When Cu2Ni3Sn2 [C2/m] (-1.5% biaxial strain in the (001) plane) is calculated with PET-OMat-S (machine-learned potential), the volume per atom is 15.8 Å3/atom. We ran PBEsol on Sr2ScTaO6 [P4/mmm] (on the lattice of Ba2ScTaO6) and found that its min. optical phonon freq. at Γ (imag. as negative) is -101.9 cm^-1, its mean electronic dielectric constant ε$_∞$ is 4.868 and its isotropically averaged refractive index n(λ → ∞) is 2.206. We ran r2SCAN on NbCu$_2$ [Fd-3m, cubic] and found that its C$_{44}$ is 69.11 GPa, its maximum site-projected spin moment is 0.928 μ_B, its Poisson's ratio from the Hill-averaged bulk and shear moduli is 0.319, its longitudinal acoustic velocity (polycrystalline average) is 5.548 km/s, its polycrystalline transverse sound velocity is 2.861 km/s and its Debye characteristic temperature from elastic data is 398.8 K. We ran OFR2 on Sc$_4$FeAl$_3$ [P4/mmm, tetragonal] (biaxial ε$_∥$ = +1.6%, (001) plane) (remark: doubtful) and found that its elastic strain energy is 3.132 meV atom⁻¹. When Cs$_2$SnCl$_2$At$_2$ [I4/mmm, tetragonal] (at 2 GPa) is calculated with r2SCAN, the computed E$_g$^dir is 1.475 eV. We ran optB88-vdW on Li$_2$CN$_2$ [I4/mmm, tetragonal] and found that its computed E$_g$^dir is 3.632 eV. We ran PBEsol+DMFT on V2Sn3SSe9 [P3m1] and found that its largest lasting magnetic moment of any d shell in the paramagnetic regime is 1.165 μ_B, its maximum instantaneous local moment of a d shell is 2.050 μ_B and its mass enhancement factor is 2.014. We ran LDA on Sc$_6$YGaN$_8$ [C2, monoclinic] (remark: doubtful: it includes the strain energy of another functional's geometry) and found that its formation energy is -2.04 eV per atom. We ran r2SCAN on Hf$_3$Pd$_5$ [P4/mmm, tetragonal] and found that its calculated density is 12.96 g/cm³, its average nearest-neighbour interatomic distance is 2.772 angstrom, its a is 3.418 angstrom, its lattice parameter c is 11.71 angstrom and its mean Hf-site bond distance (CN = 14) is 3.015 angstrom. When Sr$_2$Pd$_4$As$_3$Pb [P-4m2, tetragonal] (biaxial ε$_∥$ = -0.75%, (110) plane) is calculated with PBEsol, the volume per atom is 20.5 Å3/atom. When MgWN$_2$ [P6$_3$/mmc, hexagonal] ((0001) plane strained biaxially by +2%, remaining dimensions unchanged) is calculated with LDA, the electron effective mass is 0.44 mₑ. We ran HSE06 on MoCr$_4$In [F-43m, cubic] and found that its computed band gap E$_g$ is 0.00 eV.